Computed values

formula, symmetry, method, calculated bandgap energy [eV]
InGaNAs, R3m, HISS, 0.00